the elementary step cyclo[C(CH)CCCCHCH]* + O* -> cyclo[C(C)CCCCHCH]* + OH* on the Ru(10-15) surface was studied in r²SCAN+rVV10//rev-vdW-DF2 (remark: not checked against measurements), where its reaction energy (each species adsorbed separately) equals 0.29 eV. Within rev-vdW-DF2 on r²SCAN+rVV10 geometries, the reaction Si-N + H2O → Si-OH + H-N of one molecule with one Si-N bond in non-crystalline Si4O5N2 (cleavage of one typical 1.73 Å bond between the attacked Si (bonded to 2 O, 2 N) and N (bonded to 3 Si, at 107° and 129° to the cleaved bond)) (remark: the same calculation in r2SCAN+rVV10 missed its lab check on reaction energies; a learned potential made the glass; the attacked bond doesn't fully break) is found to have a reaction energy (from the free gas and the empty glass, negative if favourable) of 0.86 eV. the reaction MoO2Br2* + H* → MoO2Br* + HBr* on Si-terminated tetragonal MoSi2(112) was studied in rev-vdW-DF2 (remark: this method puts whole depositions too far uphill; the surface itself rearranges), where its reaction energy (each species adsorbed separately) equals 0.71 eV. The reaction C6H6N* + H2O → aniline + OH* at a full inhibitor layer of aniline (bound by aniline + OH* → C6H6N* + H2O; 4.5 per nm²) on a-Al2O3 (7.2 OH/nm²) (slab cell with a surface area of 1.11 nm²) was studied in optB88-vdW//r²SCAN+rVV10 (remark: r2SCAN+rVV10 missed its lab check on layers' densities and losses; one patch of a glass that a learned potential made; the slab has a lower form), where its reaction energy (from the separated reactants to the adsorbed products) equals -0.68 eV, its reaction energy (from the separated reactants to the separated products) equals -0.02 eV and its desorption energy of the gaseous product equals 0.66 eV. The ligand transfer F* + SiCl4 → Cl* + SiFCl3, which hands Cl to a top Zr atom (originally bonded to 6 F) on β-ZrF4 (100) surface (A = 1.54 nm² per surface cell) was studied in HSE06-D3(BJ)//r²SCAN+rVV10 (remark: not checked against measurements; the product has a lower form), where its reaction energy (from the separated reactants to the separated products) equals 0.08 eV and its desorption energy of the gaseous product equals 0.72 eV. the reaction SiH2Cl2* → SiH2Cl* + Cl* on Si-terminated C54-TiSi2(111) precovered with 8.8 Br per nm² (1.36 nm² cell) was studied in rev-vdW-DF2 (remark: not checked against measurements; the surface itself rearranges; the layer rearranges into a lower form than its reference; an adsorbed state may be short-lived; the layer has a lower arrangement that the search missed; the search may have missed a lower arrangement of the layer; may include a further rebuilding of the surface; the layer is metastable), where its reaction energy (each species adsorbed separately) equals 0.63 eV. The reaction Al-O + HF → Al-F + H-O of one molecule with one Al-O bond in non-crystalline Al2SiO5 (for a single site chosen for its low-energy transition state, bond length 1.72 Å, the Al under attack bound to 4 O and the departing O to 1 Si and 1 Al at 121° to that bond) was studied in r²SCAN+rVV10 (remark: this method missed its lab check on reaction energies; a learned potential made the glass; other bonds change too; the search is unsure in glasses with a metal; the attacked bond doesn't fully break), where its reaction energy (from the free gas and the empty glass, negative if favourable) equals -1.63 eV. The etch step (*N)3Si(NH2) + HF(g) → (*N)3SiF + NH3(g) (HF replacing NH2) on NH2/NH-terminated a-Si3N4 (4.3 NH2 nm⁻², 4.3 NH nm⁻²) (Si center with Si-N distances of 1.72, 1.75, 1.77 and 1.77 Å before reaction, 1.72 Å bond cleaved, 1.16 nm² simulation cell) was studied in RPBE//r²SCAN+rVV10 (remark: not checked against measurements; its edge-sharing tetrahedra may be unusually reactive; one patch of a glass that a learned potential made; one site of one small amorphous model; the surface is metastable, as it has a lower form), where its reaction energy (from the separated reactants to the separated products) equals -1.18 eV, its reaction energy (from the separated reactants to the adsorbed products, before desorption) equals -1.25 eV and its desorption energy of the gaseous product equals 0.07 eV. Al(CH2CHCH2)(CH3)2(a) → Al(CH3)2(a) + CH2CHCH2(a), NiAl(110), Al/Ni termination was studied in rev-vdW-DF2 (remark: this method puts whole depositions too far uphill), where its reaction energy (each species adsorbed separately) equals -0.15 eV. The reaction O-H* + Ru(EtCp)2 → O-Ru(EtCp)* + EtCpH (Ru(EtCp)2 = bis(ethylcyclopentadienyl)ruthenium) at a full inhibitor layer of (dimethylamino)trimethylsilane (bound by SiMe3(NMe2) + H* → SiC3H9* + C2H7N; 2.5 per nm²), less one molecule per cell, on α-cristobalite SiO2(101) surface with a single-silanol density of 4.9 nm⁻² (slab cell with a surface area of 1.63 nm²) was studied in r²SCAN+rVV10 (remark: not checked against measurements; the separated products may be too high), where its reaction energy (from the separated reactants to the separated products) equals 1.94 eV. Within rev-vdW-DF2, the reaction of adsorbed Mo(NH3)Br4 to form adsorbed Mo(HBr)(NH2)Br3 at the molybdenum/nitrogen-terminated (001) face of beta-phase Mo2N (remark: this method puts whole depositions too far uphill) is found to have a reaction energy (each species adsorbed separately) of 1.21 eV. Within RPBE//rev-vdW-DF2, the decomposition of surface-bound C2H6 to surface-bound C2H5 and hydrogen adatom on Pt(111) (remark: not checked against measurements) is found to have a reaction energy (each species adsorbed separately) of 0.13 eV.